Computed values

Formula & Case & Functional & Remark & Result \\
\hline
clean Si(001)-(2×1) surface & band of the symmetric Si-Cl stretch of Cl bonded to Si (mixed with the motion of the slab's own bonds; Si-Si stretch of Si bonded to two Cl and two Si; one mode per cell) at the reacting site after the step SiCl2(g) → SiCl2* (at the two atoms of one dimer (bare Si and bare Si)), 2.4 nm² cell & GGA-PBEsol & not checked against measurements; the product may have lower forms; less sure, as it couples to atoms that were held; rough, from few k-points & infrared intensity (per cell, summed over both in-plane directions) 0.4 km/mol \\
SiO2(101) (α-cristobalite, 4.9 single silanols/nm²) & band of the Si-O stretch of OH bonded to Si (mixed with the motion of the slab's own bonds; the higher in wavenumber of 2 such; one mode per cell) at the reacting site after the step O-H* + SiMe2(NMe2)2 → O-SiMe2(NMe2)* + HNMe2, 1.6 nm² cell & GGA-PBEsol & not checked against measurements; the product may have lower forms & infrared intensity (per cell, field normal to the surface) 43 km/mol \\
(0001) face of beta-Si3N4 carrying 6.0 NH2 sites and 6.0 NH sites per nm² & band of the scissor of NH2 bonded to Si (2 modes per cell) at the reacting site before the step N-H* + SiMe2(NMe2)2 → N-SiMe(NMe2)2* + CH4, 1.5 nm² cell & GGA-PBEsol & not checked against measurements; rough, from few k-points & infrared intensity (per cell, summed over both in-plane directions) 14 km/mol \\